Calculated properties

inward migration of atomic chlorine at the (0001) surface of titanium, 1.9 Cl atoms per nm², from the lowest-energy adsorption site to the lowest-energy subsurface site at depth ≤ 2.15 Å
functional: rev-vdW-DF2 + harmonic transition-state theory
remark: not checked against measurements; magnetic, but relaxed without spin
log10 of the rate constant in s⁻¹ (200 °C): -22.0
log10 of the rate constant in s⁻¹ (300 °C): -16.1
log10 of the rate constant in s⁻¹ (400 °C): -11.9

outward S diffusion at Pd(111), initial state: most stable subsurface site down to 2.15 Å, final state: most stable surface site, 1.7 S atoms nm⁻²
functional: r2SCAN+rVV10 + harmonic transition-state theory on rescaled rev-vdW-DF2 geometries and vibrations
remark: not checked against measurements; a host atom moved far off its site
log10 of the rate constant in s⁻¹ (200 °C): 8.3
log10 of the rate constant in s⁻¹ (300 °C): 9.1
log10 of the rate constant in s⁻¹ (400 °C): 9.6

inward diffusion of O at the N-terminated ε-TaN(10-11) surface, the most weakly bound atom of an adsorbed layer of 9.5 O atoms/nm² (8 per cell), with the others left on the surface, from its most stable site up to 2.15 Å deep to that 2.15 to 4.3 Å deep
functional: rev-vdW-DF2 + harmonic transition-state theory
remark: not checked against measurements; the layer reconstructs the surface, and other reconstructions may be lower; a whole plane shifted sideways, so it may depend on the slab's size; the saddle leads to a state with a displaced host atom
log10 of the rate constant in s⁻¹ (200 °C): -13.9
log10 of the rate constant in s⁻¹ (300 °C): -9.2
log10 of the rate constant in s⁻¹ (400 °C): -5.9

penetration of atomic chlorine into the silicon-terminated (112) surface of tetragonal-phase MoSi2, 1.2 Cl atoms per nm², from the lowest-energy adsorption site to the lowest-energy subsurface site at depth ≤ 2.15 Å
functional: BEEF-vdW + harmonic transition-state theory on rescaled rev-vdW-DF2 geometries and vibrations
remark: not checked against measurements; a lower route may have been missed; rough, as the saddle is mainly a motion of other atoms; the saddle leads to a state with a displaced host atom
log10 of the rate constant in s⁻¹ (200 °C): -81.7
log10 of the rate constant in s⁻¹ (300 °C): -65.4
log10 of the rate constant in s⁻¹ (400 °C): -54.0

outward migration of boron at the Rh(211) stepped surface, initial state: most stable subsurface site down to 2.15 Å, final state: most stable surface site, 1.4 B atoms nm⁻²
functional: r2SCAN+rVV10 + harmonic transition-state theory on rescaled rev-vdW-DF2 geometries and vibrations
remark: not checked against measurements; the slab may have a lower magnetic state
log10 of the rate constant in s⁻¹ (200 °C): 7.2
log10 of the rate constant in s⁻¹ (300 °C): 8.3
log10 of the rate constant in s⁻¹ (400 °C): 9.1

H in-diffusion at the Si-terminated (021) surface of C49-TiSi2, axes a < c < b, the most weakly bound atom of an adsorbed layer of 9.8 H atoms/nm² (8 per cell), with the others left on the surface, from its most stable site on the surface to that up to 2.37 Å deep, no tunneling
functional: BEEF-vdW + harmonic transition-state theory on rescaled rev-vdW-DF2 geometries and vibrations
remark: not checked against measurements; the real surface would probably be partly covered by its own adatoms
log10 of the rate constant in s⁻¹ (200 °C): 0.3
log10 of the rate constant in s⁻¹ (300 °C): 2.6
log10 of the rate constant in s⁻¹ (400 °C): 4.1

amorphous SiCN:H dielectric whose H atomic fraction is 21% (represented by Si46N32C26H28), reaction Si-H + H2 → Si-H + H2 of one molecule with one Si-H bond, one representative site: d(Si–H) = 1.49 Å, attacked Si neighbors 1 H + 1 N + 2 C, leaving H neighbors 1 Si
functional: transition-state theory on r2SCAN+rVV10
remark: not checked against measurements; the glass is a bond-switching model; other bonds change too; this glass's gap and easiest reactions may be those of defects; may be several orders of magnitude too high; no tunnelling or back reaction
log10 of the rate constant in s⁻¹ (once the molecule is beside the bond, 25 °C): -27.9
log10 of the rate per bond in s⁻¹ (in equilibrium with the gas at 1 bar, 25 °C): -36.7

diffusion of subsurface F toward the Al-terminated θ-CuAl2(001) surface, surface coverage of 9.6 F atoms per nm², 7 per supercell, most weakly adsorbed atom going from its most favorable site no deeper than 2.15 Å to its most favorable surface site, the rest left on the surface
functional: r2SCAN+rVV10 + harmonic transition-state theory on rescaled rev-vdW-DF2 geometries and vibrations
remark: not checked against measurements; the layer reconstructs the surface, and other reconstructions may be lower; a whole plane shifted sideways, so it may depend on the slab's size; metastable, as a structure with a displaced host atom lies lower; the saddle leads to a state with a displaced host atom
log10 of the rate constant in s⁻¹ (200 °C): 9.0
log10 of the rate constant in s⁻¹ (300 °C): 9.7
log10 of the rate constant in s⁻¹ (400 °C): 10.1